According to r²SCAN, CuAlSi2As4 (I-42m) has a ρ_calc of 4.40 g cm⁻³, a formation energy with respect to competing phases of 33 meV per atom and a cohesive energy of the solid of 3.75 eV atom⁻¹.
According to r²SCAN, from the Fermi surface, Sc2AsSe (P4/mmm) has a mean plasma energy ħω_p of 4.63 eV.
At the r²SCAN level, CsAgIn2Te4 (P3121) shows a shear modulus of 12 GPa and a Young modulus of 31 GPa.
According to r²SCAN, copper diphosphide (P21/c) has a ρ_calc of 4.35 g cm⁻³ and a cohesive energy of the solid of 3.72 eV atom⁻¹. Experiment gives it a density of 4.2 g/cm³ (CuP2 type, 298 K).
At the r²SCAN level, Ti4GaN2 (Cmcm) shows a λ⟨ω²⟩ (r2SCAN) of 447 meV² and an Allen-Dynes logarithmic average frequency ω_ln calculated with the r2SCAN functional of 29.6 meV.
At the r²SCAN+rVV10 level, CuBe2BS4 (I-4) shows a ρ_calc of 3.22 g cm⁻³, a formation energy with respect to competing phases of 40 meV per atom and a cohesive energy of the solid of 4.61 eV atom⁻¹.
According to r²SCAN, Ti2B2C (Cmcm) has a 300 K resistivity of 8-nm-wide square nanowires from r2SCAN, corrected for spin-orbit interaction where applicable of 22.4 μΩ-cm, an electron transport relaxation time τ_tr at 300 K (Drude model, r2SCAN, incl. any SOC correction) of 27.8 fs, a r2SCAN Ziman electron-phonon resistivity at 77 K, SOC-corrected where applicable of 0.32 μΩ-cm, a Drude plasma energy at the r2SCAN level, with any correction for the spin-orbit interaction of 4.00 eV, a phonon-limited TCR at 300 K (r2SCAN, including any SOC correction) of 0.527 % per K and a ratio of worst-direction to best-direction resistivity in r2SCAN, after any SOC correction of 1.35.
At the r²SCAN+rVV10 level, Hg2In4O2S5Cl2 (Pm) shows a bulk modulus of 38 GPa.
At the phonons alone in r²SCAN, at 300 K level, Ti3BeB5 (Amm2) (spin-orbit: if heavy) shows a phonon contribution to the electrical resistivity at 300 K of 9.20 μΩ-cm and an electronic mean free path ℓ at T = 300 K from r²SCAN, with any spin–orbit coupling correction included of 16.5 nm.
According to r²SCAN, a (10-10)-oriented Ba3PbO surface (P63/mmc) has an E_surf of 0.58 J/m².
At the r²SCAN+rVV10 level, antimony pentaselenide (P21) shows a formation energy of -0.15 eV atom⁻¹.
According to r²SCAN, AlSi2C4P (I-42m) has a shear modulus of 188 GPa and a Young modulus of 438 GPa.
According to r²SCAN+rVV10, CuCd2InS4 (I-4) has an atomic volume of 22.9 Å³/atom.
At the r²SCAN level, a (100)-oriented Cd4OS3 surface (Pmn21) shows an E_surf of 0.49 J/m².
According to r²SCAN, Pd3RuO8 (R-3m) has a bulk modulus of 89 GPa.
At the HSE06 level, cubic magnesium stannide shows a computed energy band gap of 0.20 eV. In experiments on it, the band gap is 0.33 eV (0 K, indirect).